1. monoclinic CaBi$_{4}$S$_{7}$ (No. 8): r2SCAN+rVV10 theoretical density 5.94 g/cc
2. La4InGa2 (R-3m): r²SCAN (remark: elastically unstable) theoretical density 6.31 g/cc
3. orthorhombic Ti$_{4}$InC (No. 63): r²SCAN (remark: elastically unstable) theoretical density 5.58 g/cc
4. MgZr(SO4)3 (R3c): r²SCAN theoretical density 2.70 g/cc
5. monoclinic Pb$_{5}$Zr$_{3}$Ti$_{2}$O$_{15}$ (No. 8): r²SCAN theoretical density 7.89 g/cc
6. orthorhombic Zr$_{3}$Fe$_{4}$Ge$_{2}$Si$_{2}$ (No. 71): r²SCAN theoretical density 6.96 g/cc
7. trigonal W$_{3}$Te$_{2}$S$_{4}$ (No. 156): r2SCAN+rVV10 theoretical density 8.23 g/cc
8. orthorhombic Pr$_{2}$NCl$_{3}$ (No. 72): r²SCAN (remark: elastically unstable) theoretical density 4.59 g/cc
9. Sr2CrWO6 (P21/c): r2SCAN+U theoretical density 6.94 g/cc
10. La2FeIr3P4 (P-4m2): r²SCAN theoretical density 10.1 g/cc
11. Ca2MgIr3 (P63/mmc): r²SCAN theoretical density 10.2 g/cc
12. tetragonal ZnIn$_{2}$F$_{4}$ (No. 139): r²SCAN theoretical density 5.25 g/cc
13. Bi12NiO20 (C2): r2SCAN+U theoretical density 9.08 g/cc
14. tetragonal Y$_{2}$Ir$_{4}$InSn$_{3}$ (No. 115): r²SCAN theoretical density 11.2 g/cc
15. orthorhombic PtCu$_{2}$Au$_{2}$ (No. 65): r²SCAN (remark: elastically unstable) theoretical density 15.9 g/cc
16. SrPdAgSn2 (I-4m2): r²SCAN theoretical density 7.25 g/cc
17. monoclinic LiNbO$_{3}$ (No. 12): r²SCAN (remark: elastically unstable) theoretical density 4.07 g/cc [measured: LiNbO3 (R3c): density 4700 kg/m³ (single crystal, trigonal 3m)]
18. AgSnO(PO4) (C2/c, No. 15): r²SCAN theoretical density 5.64 g/cc
19. tetragonal Mg$_{3}$AgSn$_{2}$ (No. 123): r²SCAN theoretical density 5.33 g/cc
20. hexagonal BaRh$_{4}$B (No. 191): r²SCAN theoretical density 9.50 g/cc
21. LaAg2F8 (I422): r²SCAN theoretical density 4.77 g/cc
22. Li3Ta7O19 (P63/m): r²SCAN (remark: elastically unstable) theoretical density 7.86 g/cc
23. hexagonal Dy$_{5}$Si$_{3}$C (No. 193): r²SCAN theoretical density 7.62 g/cc
24. quadruple perovskite CeCu3Fe4O12: r2SCAN+U theoretical density 6.12 g/cc
25. Mn(SO4)2 (C2/m): r2SCAN+U+rVV10 theoretical density 3.23 g/cc
26. cubic YMgRhPt (No. 216): r²SCAN (remark: elastically unstable) theoretical density 9.49 g/cc
27. Ba2SrUO6 (Fm-3m): r²SCAN theoretical density 6.53 g/cc
28. A15 Ti$_{3}$Ir (No. 223): r²SCAN theoretical density 8.90 g/cc
29. MoS2Cl3 (P21/c): r2SCAN+U+rVV10 theoretical density 3.32 g/cc
30. tetragonal La$_{2}$Rh$_{3}$AgSn$_{4}$ (No. 115): r²SCAN theoretical density 8.63 g/cc
31. tetragonal Sr$_{2}$Zn$_{4}$Ga$_{3}$Ge (No. 115): r²SCAN theoretical density 5.90 g/cc
32. BaMg2Ga3 (Cmcm): r²SCAN theoretical density 4.48 g/cc